First-principles data

Cd4SnS5 in I4/mmm
functional: BEEF-vdW
DOS within ~0.4 eV of EF: 0.103 states/eV per atom

Ge3Bi2Te6 in P1, Al substituting for Ge (site 3 of 3), 1 in 9
functional: v2-sregTM
DOS within ~0.4 eV of EF: 0.205 states/eV per atom

IrIn5 in I4/mcm, neutral vacant Ir site, 24-atom cell
functional: LDA
DOS within ~0.4 eV of EF: 0.388 states/eV per atom

K2N2F in P-1
functional: SOGGA
DOS within ~0.4 eV of EF: 0.385 states/eV per atom

RuRh2NiAl4 in P4mm, neutral Rh vacancy (8-fold site), 32-atom cell
functional: HSE06
DOS within ~0.4 eV of EF: 0.229 states/eV per atom

Ta5V2C7 in R-3m, P substituting for C (site 4 of 4), 4.76% P
functional: rev-vdW-DF2
DOS within ~0.4 eV of EF: 0.391 states/eV per atom

Pt3ZrTeSe7 in P3m1, S substituting for Se (site 7 of 7), 1 in 21
functional: HSE06+D3(BJ)
remark: doubtful: the average over energy may be far from the value at the Fermi level itself, and can even change the other way
DOS within ~0.4 eV of EF: 0.181 states/eV per atom

Ag3Sn in Pm-3m, Au substituting for Ag, 1 in 24
functional: vdW-DF-C09
remark: doubtful
DOS within ~0.4 eV of EF: 0.283 states/eV per atom